Simulation summary

With r2SCAN, we obtain for the potassium sodium yttrium phosphide K2NaYP2 (P-4m2) an E$_{form}$ of -0.9 eV per atom. In the lab, NiMoO4 (C2/m) shows a formation enthalpy of -251.3 kcal/mol (298 K). Calculations on wolframite-type NiMoO$_{4}$ with r2SCAN yield an E$_{form}$ of -1.8 eV per atom. With r2SCAN+rVV10, we obtain for the bismuth iridium iodide Bi4IrI3 (C2/m) an E$_{form}$ of -0.2 eV per atom. With r2SCAN, we obtain for Gd$_{5}$NiPb$_{3}$ (P6$_{3}$/mcm) an E$_{form}$ of -0.6 eV per atom. Calculations on K2LiGaAs2 (Ibam) with PBE yield an E$_{form}$ of -0.6 eV per atom. Calculations on BeNi2F9 (P1) with r2SCAN+U yield an E$_{form}$ of -2.1 eV per atom. When RbTaCl6 (phase not stated) is measured, the formation enthalpy is -1.767 eV/atom (single crystal, 298 K). With HSEsol, we obtain for RbTaCl$_{6}$ (C2/c) an E$_{form}$ of -1.7 eV per atom. With r2SCAN, we obtain for Li2Ba2Ir2O9 (P-3m1) an E$_{form}$ of -1.7 eV per atom. With HSE06, we obtain for ordered LiGa$_{0.5}$Al$_{0.5}$Se$_{2}$ (I-4) an E$_{form}$ of -1.1 eV per atom. With r2SCAN, we obtain for KAu$_{4}$Sn$_{2}$ (I-4c2) an E$_{form}$ of -0.2 eV per atom. Calculations on URhPtGaGe (P4/nmm) with r2SCAN yield an E$_{form}$ of -0.8 eV per atom. When AgF2 (Pbca) is measured, the formation enthalpy is -360 kJ/mol (298 K). With PBE, we obtain for AgF2 (Pa-3) an E$_{form}$ of -1.1 eV per atom. With r2SCAN+rVV10, we obtain for UOI$_{4}$ (I4/m) an E$_{form}$ of -1.3 eV per atom. With r2SCAN, we obtain for Rb4Pb2Ti3O7 (P-1) an E$_{form}$ of -2.3 eV per atom. With PBE, we obtain for Sr$_{3}$Re$_{2}$O$_{9}$ (R-3m) an E$_{form}$ of -2.3 eV per atom. With r2SCAN, we obtain for RuPdP (F-43m) an E$_{form}$ of -0.5 eV per atom.